Simulation summary

Within r2SCAN+rVV10 with HSE06 band edges, Cmcm Ta3N5(001) on P21/m PbTi3O7(100) is found to have a barrier height for holes going from Ta3N5 to PbTi3O7 of 1.85 eV and a barrier height for electrons going from PbTi3O7 to Ta3N5 of 0.801 eV. Within r2SCAN+rVV10 with HSE06 band edges, monolayer Mo0.5W0.5Te2 stacked on monolayer MoSeTe (remark: this method failed a lab check: barrier for holes) is found to have a barrier height for holes going from MoSeTe to Mo0.5W0.5Te2 of -0.101 eV. Within r2SCAN+rVV10 with HSE06 band edges, Fm-3m Cu(110) on Pna21 BiInO3(010) (remark: this method failed a lab check: a barrier's change between two metals on one substrate) is found to have an electron injection barrier of 1.58 eV and a hole injection barrier of 2.26 eV. Within r2SCAN+rVV10, Ga4GeSb2Se (I-42m) is found to have a density of 5.39 g cm⁻³, a signed distance to the hull of all other phases (positive above) of 27 meV per atom and an atomization energy per atom of 3.31 eV atom⁻¹. cubic LaS (100) with a body-centered cubic Mo (100) overlayer was studied in r2SCAN+rVV10, where its work of separation W_sep equals 2.13 J/m², its d_min (film–substrate) equals 2.54 angstrom and its contact potential difference V_CPD equals 2.16 eV. rhombohedral perovskite PrAlO3 (01-12) with a hexagonal GaN (11-20) overlayer was studied in r2SCAN+rVV10, where its d_min (film–substrate) equals 1.87 angstrom. monolayer BiTeBr stacked on monolayer BiOI was studied in HSE06 with r2SCAN's spin-orbit shift, where its theoretical E_g(BiOI) equals 2.01 eV and its theoretical E_g(BiTeBr) equals 1.41 eV. Within r2SCAN+rVV10, cubic TiW (100) [bcc (100)] with a tetragonal CoGa3 (100) overlayer is found to have a work of separation W_sep of 4.19 J/m², a d_min (film–substrate) of 2.42 angstrom and a contact potential difference V_CPD of 0.511 eV. rhombohedral KPrTe2 (10-14) with a bct In (110) overlayer was studied in r2SCAN+rVV10 (remark: this method failed a lab check: work of separation), where its work of separation W_sep equals 0.454 J/m². Within r²SCAN, FeSbTe (P2_1/c) is found to have a net magnetic moment μ of 0.0 μ_B/atom. Within a dielectric-dependent hybrid with spin–orbit coupling, K0.5Na0.5TaO3/LaGaO3, coherently strained to (001)-oriented SrTiO3 is found to have a barrier height for holes going from K0.5Na0.5TaO3 to LaGaO3 of -0.111 eV, a theoretical E_g(K0.5Na0.5TaO3) of 4.01 eV and a theoretical E_g(LaGaO3) of 5.78 eV. tetragonal ZnP2 (001) with a hexagonal Ti2AlC (0001) overlayer was studied in r2SCAN+rVV10, where its d_min (film–substrate) equals 2.44 angstrom and its interface dipole potential equals 0.587 eV. Within r2SCAN+rVV10 with HSE06 band edges, the trigonal BeF2 (10-11)/B3 BeTe (110) heterojunction is found to have a barrier height for holes going from BeF2 to BeTe of -7.28 eV and a barrier height for electrons going from BeTe to BeF2 of 1.41 eV. 2L-SnS2 was studied in r2SCAN+rVV10 (remark: this method failed a lab check: work of separation), where its ideal work of separation equals 0.243 J/m². hexagonal YCuO2 (11-20) with a trigonal ZrS2 (0001) overlayer was studied in r2SCAN+rVV10, where its work of separation W_sep equals 0.663 J/m², its d_min (film–substrate) equals 2.47 angstrom and its interface dipole potential equals 1.35 eV. cubic BaSnO3 (100) with a cubic CdSe (110) overlayer was studied in r2SCAN+rVV10, where its work of separation W_sep equals 0.945 J/m², its d_min (film–substrate) equals 2.29 angstrom and its interface dipole potential equals 1.24 eV. Within r2SCAN with hybrid band edges, a-Al0.6Ti0.4O1.7 on top of GaN (remark: a learned potential made the glass) is found to have a valence band offset (VBO, barrier for holes) of 1.17 eV. rhombohedral RbSmSe2 (0001) with an orthorhombic PtSi (011) overlayer, lattice match 2 was studied in r2SCAN+rVV10 (remark: this method failed a lab check: work of separation), where its work of separation W_sep equals 0.396 J/m². Within r2SCAN+rVV10 with HSE06 band edges, the SiO2 (101) [P4_32_12]/tetragonal CuInS2 (110) heterojunction is found to have a barrier height for holes going from SiO2 to CuInS2 of -3.03 eV and a barrier height for electrons going from CuInS2 to SiO2 of 3.37 eV. F-43m TiCoSb(110) on Pm-3m BaSnO3(110) was studied in r2SCAN+rVV10, where its work of separation W_sep equals 2.64 J/m², its d_min (film–substrate) equals 1.81 angstrom and its interface dipole potential equals -0.255 eV. Fm-3m PaN(100) on I4/mmm In(101) was studied in r2SCAN+rVV10, where its work of separation W_sep equals 1.60 J/m², its d_min (film–substrate) equals 2.86 angstrom and its contact potential difference V_CPD equals -1.05 eV. a face-centered cubic Pb (100) contact on monoclinic HfZrO4 (001) [ferroelectric hafnia (100)] was studied in r2SCAN+rVV10 with HSE06 band edges (remark: this method failed a lab check: a barrier's change between two metals on one substrate), where its electron injection barrier equals 1.64 eV and its hole injection barrier equals 4.08 eV. Within r2SCAN+rVV10 with HSE06 band edges, the cubic Mg2Sn (110)/tetragonal Cu2ZnGeS4 (110) heterojunction is found to have a barrier height for holes going from Mg2Sn to Cu2ZnGeS4 of 1.28 eV and a barrier height for electrons going from Cu2ZnGeS4 to Mg2Sn of -0.340 eV. the hexagonal ZnO (11-20)/chalcopyrite MgGeP2 (100) heterojunction was studied in r2SCAN+rVV10 with HSE06 band edges, where its barrier height for holes going from ZnO to MgGeP2 equals -1.72 eV and its barrier height for electrons going from MgGeP2 to ZnO equals -1.29 eV. monoclinic ZrSe3 (001) with a cubic NiAl (110) overlayer was studied in r2SCAN+rVV10 (remark: this method failed a lab check: work of separation), where its work of separation W_sep equals 0.702 J/m². Pnma GaO2H(100) on Fm-3m PbSe(100) was studied in r2SCAN+rVV10, where its work of separation W_sep equals 0.474 J/m², its d_min (film–substrate) equals 2.75 angstrom and its interface dipole potential equals -0.0557 eV. F-43m NiMnSb(100) on Fm-3m MgO(100) was studied in r2SCAN+rVV10, where its d_min (film–substrate) equals 1.96 angstrom and its interface dipole potential equals 1.22 eV. hexagonal CdS (11-20) with a trigonal Sb2Te (0001) overlayer was studied in r2SCAN+rVV10 (remark: this method failed a lab check: work of separation), where its work of separation W_sep equals 0.269 J/m². Within r2SCAN+rVV10, cubic K2O (110) with a body-centered cubic W (110) overlayer, lattice match 2 (remark: this method failed a lab check: work of separation) is found to have a work of separation W_sep of 1.53 J/m². Within r2SCAN+rVV10, R-3c LaAlO3(0001) on Pmc21 AlGaN2(010) [wurtzite (10-10)] is found to have a work of separation W_sep of 1.58 J/m², a d_min (film–substrate) of 1.87 angstrom and an interface dipole potential of -1.41 eV. tetragonal BaCu2O2 (001) with a body-centered cubic Mo (110) overlayer was studied in r2SCAN+rVV10, where its d_min (film–substrate) equals 1.87 angstrom and its interface dipole potential equals 2.60 eV. CaBiO2I (I4mm) was studied in r2SCAN+rVV10, where its shear modulus G equals 29 GPa and its tensile modulus equals 73 GPa.